1. C12H8F2N2 (P21/c): r²SCAN+rVV10 electron effective mass 7.00 m_e
2. francium potassium arsenide (FrK$_{2}$As) (Fm$\bar{3}$m): r²SCAN+rVV10 electron effective mass 0.15 m_e
3. SmCsGeSe$_{4}$ (P2$_{1}$2$_{1}$2$_{1}$): r²SCAN+rVV10 electron effective mass 1.10 m_e
4. Ba$_{2}$CdB$_{2}$O$_{6}$ (C2/m): r2SCAN electron effective mass 0.48 m_e
5. Rb$_{3}$OsO$_{6}$H$_{2}$ (P2$_{1}$/m): r2SCAN electron effective mass 31.00 m_e
6. magnesium cadmium sulfide (MgCdS$_{2}$) (I$\bar{4}$2d): r2SCAN electron effective mass 0.25 m_e
7. indium arsenide (InAs): r²SCAN+rVV10 electron effective mass 0.02 m_e [observed: electron mass 0.023 m_e (bulk)]
8. SrLiPO$_{4}$ (P6$_{1}$): r2SCAN electron effective mass 0.56 m_e
9. lutetium telluride (Lu$_{2}$Te$_{3}$) (Fddd): r²SCAN+rVV10 electron effective mass 0.31 m_e
10. Li3Pm2YS6 (C2/m): r2SCAN electron effective mass 0.48 m_e
11. calcium manganese selenide (CaMnSe$_{2}$) (R$\bar{3}$m): r2SCAN electron effective mass 0.71 m_e
12. Cs2PtTeO6 (P-3m1): r2SCAN electron effective mass 5.40 m_e
13. CaRuO4 (P-1): r2SCAN electron effective mass 18.00 m_e
14. C5H5CuN6O (P21/c): r²SCAN+rVV10 electron effective mass 2.80 m_e
15. C$_{4}$H$_{15}$N$_{5}$O$_{5}$S (P$\bar{1}$): r²SCAN+rVV10 electron effective mass 9.70 m_e
16. C6N4S2Cl2 (P21/c): r²SCAN+rVV10 electron effective mass 2.00 m_e